According to vdW-DF2, chlorotrimethylsilane on the clean Pt(111) surface (coverage 0.94 per nm², reacted: split into SiC3H9 (on Pt) and Cl (on Pt), 1 Si-Cl bond opened) (remark: the same calculation in r2SCAN+rVV10 missed its lab check; other products may be lower) has a reactive adsorption energy from the gas (negative if exothermic) of -0.73 eV.
At the r2SCAN+rVV10 level, Ir_3 on the α-cristobalite SiO2(101) surface, surface F concentration 4.9 nm⁻² (without surface reaction) (remark: this method missed its lab check; rests on an intact structure that is metastable against reacting with the surface) shows an energy of the heaped or upright form less the flat-lying form of -1.09 eV.
According to DFT-LDA, Ti-substituted Pbca ZrO2 (antipolar orthorhombic), Ti/(all cations) = 6.25% (Zr30Ti2O64 SQS supercell, one configuration, matched to the polar phase's (111) plane at -2% biaxial strain, own lowest-energy orientation) (remark: not checked against measurements) has an energy relative to the polar Pca21 film of -19.9 meV per formula unit.
At the DFT (r2SCAN) level, an added K atom in a-Y2O3 (q = +1, E_F = E_g/2 above the VBM, average of the lowest-energy sites of all cells) (remark: not checked against measurements; a learned potential made the glass; the glass settled further in some cells) shows a solution energy (against bulk K) of -0.69 eV and a solution energy (against a free K atom) of -1.54 eV.
According to HISS, a molecule of O2 occupying an interstice of the amorphous InGaZnO4 network (void-adjacent site whose q = 0 configuration is triplet O2 bound end-on to Zn, O–Zn = 2.25 Å, distal O not metal-bound) (remark: a learned potential made the glass; not checked against measurements, and a related check on crystals missed; one site in one model) has an effective correlation energy U of 0.41 eV.
At the r2SCAN+rVV10//rev-vdW-DF2 level, tetragonal niobium phosphide (No. 109) (remark: not checked against measurements) shows a harmonic free energy of formation at 200 °C (from solid Nb and black phosphorus) of -1.084 eV/atom, a harmonic free energy of formation at 300 °C (from solid Nb and black phosphorus) of -1.076 eV/atom and a harmonic free energy of formation at 400 °C (from solid Nb and black phosphorus) of -1.067 eV/atom.
At the PBEsol ΔSCF on r2SCAN+rVV10 geometries level, a surface Al atom (bonded to 3 O, and to C of the adsorbate; 0.5 Å above the adsorbate-free surface's top heavy atom; one of 2 alike) beside reacted GaMe3 (split into CH3Ga (on O) and 2 × CH3 (on Al)) on clean (0001) face of Al2O3 in the alpha phase (adsorption density 0.73 nm⁻²) (remark: its lab check passed, but had no case like this; its calibration, in a metal, may not carry over; other products may be lower) shows a core-level Al 2p3/2 binding energy (from the vacuum level of the adsorbate-free surface, calibrated to one measured line) of 77.55 eV.
At the DFT (r2SCAN) level, an In atom (neighbours O at 2.07, 2.11, 2.12, 2.16 and 2.16 Å; nearest metal Zn at 2.99 Å; 2.58 Å from the defect) at interstitial H (charge +1; as a hydroxyl; nearest metals Zn at 2.5 Å, Zn at 2.6 Å, In at 2.6 Å, In at 2.6 Å and Zn at 2.8 Å) in indium zinc oxide (amorphous, 1 In per 2 Zn) (remark: not checked against measurements; a learned potential made the glass; without the cell's charged background, about 0.2 eV higher per unit of positive charge; with the core hole its sign may differ) shows an initial-state In 1s binding-energy shift (relative to its element's mean in the defect-free film) of 0.02 eV and an initial-state In 1s binding-energy shift (relative to the same atom without the defect) of 0.32 eV.
According to RPBE ΔSCF on r2SCAN+rVV10 geometries, a Cl atom (bonded to Ta of the surface) of reacted SiH2Cl2 (split into ClH2Si (on Ta) and Cl (on Ta)) on clean c-TaN(100) with a distorted structure (adsorption density 0.65 nm⁻²) (remark: its lab check passed, but had no case like this; the thin slab distorts; the surface is metastable, as it has a lower form; the slab is probably too thin, so it may be 0.4 eV off; other products may be lower) has a core-level Cl 2p3/2 binding energy (from the Fermi level, calibrated to one measured line) of 198.46 eV.
According to PBE0-D3(BJ), gaseous [In(SH)3]2 has a shortest In-S distance (centre to ligand) of 2.390 Å, a longest In-S distance (centre to ligand) of 2.600 Å, an intrinsic atomic orbital charge on the central In of 0.67 e, a Bader charge on the central In of 1.33 e and a distance between the two central atoms of 3.507 Å.
At the r2SCAN + transition-state theory with r2SCAN vibrations level, interstitial Al in PdAl (P213) (remark: this method missed its lab check on diffusion in compounds; its lowest form is Al on Pd's site plus Pd interstitial; the barrier is too low for transition-state theory) shows a log10 of the defect's own diffusion coefficient in cm²/s at 300 °C of -4.6.
According to r2SCAN+rVV10, Hf dopant on the Al sublattice at the (21-30)-plane 180° domain wall in wurtzite AlN (IDB* inversion boundary, one kink per 2½ unit cells, kink-migration step, biaxial strain of +4% ⊥ P, defect charge q = +1, one defect per 83 Å² of boundary) has a shortest bond of Hf (at its best place at the wall) of 2.04 Å, a Bader charge of Hf (at its best place at the wall) of 2.38 e, a shortest bond of Hf (in its preferred domain) of 2.06 Å and a Bader charge of Hf (in its preferred domain) of 2.37 e.